First-principles data

BP:S (F-43m, [S] = 1.3×10²¹ cm⁻³, 3.12% of the P sublattice), neutral dopants in a periodic supercell, undoped r2SCAN lattice parameters, without SOC by HSE06 on r2SCAN geometries (remark: not checked against measurements) → ΔE_VBM (doped minus undoped, host cores aligned) -0.077 eV, valence-band-edge spectral weight after doping 99 %, S contribution to the valence band maximum 1.1 %, shift of the conduction band minimum on doping, referenced to the host atomic cores -0.103 eV, unfolded weight at the conduction band edge Ec 98 %, CBM weight on S 3.9 %
AlN (space group P63mc) doped with 1.3×10²¹ cm⁻³ In (2.78% of the Al sublattice), neutral dopants in a periodic supercell, undoped r2SCAN lattice parameters, without SOC by HSE06 on r2SCAN geometries (remark: not checked against measurements) → ΔE_VBM (doped minus undoped, host cores aligned) 0.010 eV, valence-band-edge spectral weight after doping 93 %, In contribution to the valence band maximum 2.0 %, shift of the conduction band minimum on doping, referenced to the host atomic cores -0.192 eV, unfolded weight at the conduction band edge Ec 95 %, CBM weight on In 8.9 %